Calculated properties

Compound  Case  Method  Remark  Result
P-substituted InAs (F-43m, 3.12% P occupancy on the As site, 5.6×10²⁰ cm⁻³)  regular array of uncharged dopant atoms, r2SCAN+rVV10-optimized cell of the undoped host, spin-orbit effects omitted  LAK on r2SCAN geometries  not checked against measurements  band velocity relative to the undoped band's (corrected for the array's band folding, conduction band, at the level that one electron per dopant would reach) 0.99; spectral weight kept by the unfolded band (conduction band, at the level that one electron per dopant would reach) 100 %; share of the band on P (conduction band, at the level that one electron per dopant would reach) 1.3 %; share of the band on the replaced atom before doping (conduction band, at the level that one electron per dopant would reach) 1.2 %
β-Ga2O3 (C2/m) with P on 4.17% of the Ga sites (1.6×10²¹ cm⁻³)  periodic array of neutral dopants, site beside 4 O, at the undoped r2SCAN lattice, site symmetry m, no spin-orbit coupling  LAK on r2SCAN geometries  not checked against measurements; another form is close in energy, and other methods may prefer it  band velocity relative to the undoped band's (corrected for the array's band folding, conduction band, at the level that one electron per dopant would reach) 0.95; spectral weight kept by the unfolded band (conduction band, at the level that one electron per dopant would reach) 77 %; share of the band on P (conduction band, at the level that one electron per dopant would reach) 3.0 %; share of the band on the replaced atom before doping (conduction band, at the level that one electron per dopant would reach) 2.1 %
H-doped α-Ga2O3 (space group R-3c), 1.04% H on the O sublattice, 6.5×10²⁰ cm⁻³  neutral dopants arranged periodically, fixed undoped r2SCAN cell, without spin-orbit interaction  r²SCAN  not checked against measurements  band velocity relative to the undoped band's (corrected for the array's band folding, at the Fermi surface) 0.91; spectral weight kept by the unfolded band (at the Fermi surface) 91 %; share of the band on H (at the Fermi surface) 0.4 %; share of the band on the replaced atom before doping (at the Fermi surface) 0.5 %
2H-WSe2:Cl (P63/mmc, [Cl] = 5.0×10²⁰ cm⁻³, 1.56% of Se sites)  non-SOC calculation, bulk layered phase, ordered array of charge-neutral dopants, undoped lattice constants from r2SCAN+rVV10  LAK on r2SCAN+rVV10 geometries  not checked against measurements; the mass is rough, as the band is strongly mixed  band velocity relative to the undoped band's (corrected for the array's band folding, at the Fermi surface) 0.93
F-43m phase of BP with Sn-for-B substitution at 6.25% of the B positions (doping level 2.7×10²¹ cm⁻³)  neutral dopants arranged periodically, fixed undoped r2SCAN cell, without spin-orbit interaction  r²SCAN  not checked against measurements  band velocity relative to the undoped band's (corrected for the array's band folding, at the Fermi surface) 0.99; spectral weight kept by the unfolded band (at the Fermi surface) 83 %; share of the band on Sn (at the Fermi surface) 9.1 %; share of the band on the replaced atom before doping (at the Fermi surface) 2.4 %
2H-MoSe2:W (P63/mmc, [W] = 6.7×10²⁰ cm⁻³, 4.17% of Mo sites)  non-SOC calculation, bulk layered phase, ordered array of charge-neutral dopants, undoped lattice constants from r2SCAN+rVV10  r2SCAN on r2SCAN+rVV10 geometries  not checked against measurements  band velocity relative to the undoped band's (corrected for the array's band folding, conduction band, at the level that one electron per dopant would reach) 1.01; spectral weight kept by the unfolded band (conduction band, at the level that one electron per dopant would reach) 99 %; share of the band on W (conduction band, at the level that one electron per dopant would reach) 2.1 %; share of the band on the replaced atom before doping (conduction band, at the level that one electron per dopant would reach) 3.1 %
Hf_Sn-doped Zn2SnO4 (P4122) at 6.25% Sn-site occupancy, 7.7×10²⁰ cm⁻³  neutral dopants arranged periodically, fixed undoped r2SCAN cell, without spin-orbit interaction  LAK on r2SCAN geometries  not checked against measurements  band velocity relative to the undoped band's (corrected for the array's band folding, conduction band, at the level that one electron per dopant would reach) 0.99; spectral weight kept by the unfolded band (conduction band, at the level that one electron per dopant would reach) 98 %; share of the band on Hf (conduction band, at the level that one electron per dopant would reach) 0.3 %; share of the band on the replaced atom before doping (conduction band, at the level that one electron per dopant would reach) 1.4 %
Si-substituted GaSb (F-43m, 3.12% Si occupancy on the Sb site, 5.5×10²⁰ cm⁻³)  regular array of uncharged dopant atoms, r2SCAN+rVV10-optimized cell of the undoped host, spin-orbit effects omitted  TASK on r2SCAN geometries  not checked against measurements  band velocity relative to the undoped band's (corrected for the array's band folding, at the Fermi surface) 0.99; spectral weight kept by the unfolded band (at the Fermi surface) 99 %; share of the band on Si (at the Fermi surface) 1.4 %; share of the band on the replaced atom before doping (at the Fermi surface) 2.4 %
monoclinic β-Ga2O3 (C2/m) with 5.56% of the O atoms replaced by I (3.2×10²¹ cm⁻³)  supercell with periodic neutral dopants, site neighbouring 3 Ga with 1 at tetrahedral sites, lattice constants from r2SCAN for the undoped host, no spin-orbit  r²SCAN  not checked against measurements; the mass is rough, as the band is strongly mixed  band velocity relative to the undoped band's (corrected for the array's band folding, at the Fermi surface) 0.90
2H-WS2:Mo (P63/mmc, [Mo] = 7.7×10²⁰ cm⁻³, 4.17% of W sites)  non-SOC calculation, bulk layered phase, ordered array of charge-neutral dopants, undoped lattice constants from r2SCAN+rVV10  TASK on r2SCAN+rVV10 geometries  not checked against measurements  band velocity relative to the undoped band's (corrected for the array's band folding, conduction band, at the level that one electron per dopant would reach) 1; spectral weight kept by the unfolded band (conduction band, at the level that one electron per dopant would reach) 84 %; share of the band on Mo (conduction band, at the level that one electron per dopant would reach) 5.3 %; share of the band on the replaced atom before doping (conduction band, at the level that one electron per dopant would reach) 3.1 %
Ge-doped Zn2SnO4 (P4122), 12.5% Ge_Sn, 1.5×10²¹ cm⁻³  neutral dopants arranged periodically, fixed undoped r2SCAN cell, without spin-orbit interaction  LAK on r2SCAN geometries  not checked against measurements  band velocity relative to the undoped band's (corrected for the array's band folding, conduction band, at the level that one electron per dopant would reach) 1.01; spectral weight kept by the unfolded band (conduction band, at the level that one electron per dopant would reach) 99 %; share of the band on Ge (conduction band, at the level that one electron per dopant would reach) 2.1 %; share of the band on the replaced atom before doping (conduction band, at the level that one electron per dopant would reach) 2.8 %
Sc-substituted InSb (F-43m, 3.12% Sc occupancy on the In site, 4.5×10²⁰ cm⁻³)  regular array of uncharged dopant atoms, r2SCAN+rVV10-optimized cell of the undoped host, spin-orbit effects omitted  TASK on r2SCAN geometries  not checked against measurements  band velocity relative to the undoped band's (corrected for the array's band folding, conduction band, at the level that one electron per dopant would reach) 0.91; spectral weight kept by the unfolded band (conduction band, at the level that one electron per dopant would reach) 84 %; share of the band on Sc (conduction band, at the level that one electron per dopant would reach) 8.0 %; share of the band on the replaced atom before doping (conduction band, at the level that one electron per dopant would reach) 1.5 %